Simulation summary

compound; space group; case; method; remark; result
underdense amorphous InGaZnO4 of density 5.24 g/cm³; -; "H atom (neighbours Zn at 1.69 Å (which has 4 O), In at 2.18 Å (5 O); nearest O at 2.27 and 2.44 Å) with the most spin in its sphere at interstitial H (charge 0; as H on metal; nearest metals Zn at 1.7 Å, In at 2.2 Å, Zn at 2.5 Å, Ga at 2.8 Å and In at 3.1 Å)"; LAK on r2SCAN geometries; "a learned potential made the glass; the structure isn't a minimum in HSE06; this form is never the stable one in HSE06"; net s spin on the atom (in its PAW sphere) 0.180 electrons
Cu-Al compound CuAl2; I4/mcm; suspended (110)-oriented film, 2.83 nm in thickness,, 27 atomic planes, Al termination top and bottom, bulk-truncated d_12(Al–Cu) = 0.77 Å, 300 K, I ∥ [001]; RPBE on rescaled r2SCAN geometries; not checked against measurements; "ballistic conductance per width (Fermi level shifted by -0.2 eV) 34.4 G₀/nm; ballistic conductance per width (Fermi level shifted by -0.1 eV) 36.3 G₀/nm; ballistic conductance per width (Fermi level shifted by +0.1 eV) 36.2 G₀/nm; ballistic conductance per width (Fermi level shifted by +0.2 eV) 35.0 G₀/nm"
dissociation of adsorbed Cp into cyclo[CCHCHCHCH]* and H* on the Ni/Si-terminated NiSi(111) surface; -; -; harmonic transition-state theory on RPBE//rev-vdW-DF2; -; "log10 of the forward rate constant in s⁻¹ (200 °C) -4.1; log10 of the forward rate constant in s⁻¹ (300 °C) -1.0; log10 of the forward rate constant in s⁻¹ (400 °C) 1.1; log10 of the backward rate constant in s⁻¹ (300 °C, per site at unit coverages) -1.5"
a-SiO2 (4.1 OH/nm²); -; "(cyclopentadienyl)tris(dimethylamido)hafnium adsorbed on a full inhibitor layer of butanoic acid (bound by nPrCOOH + OH* → C4H7O2* + H2O; 3.4 per nm²), less one molecule per cell,, 1.45 nm² periodic slab, gas held at 10 Pa"; transition-state theory on HSE06-D3(BJ)//r2SCAN+rVV10; "not checked against measurements; one patch of a glass that a learned potential made; the slab has a lower form; with estimated vibrations"; log10 of the equilibrium fractional coverage by the intact molecule, ignoring reactions (250 °C) -4.5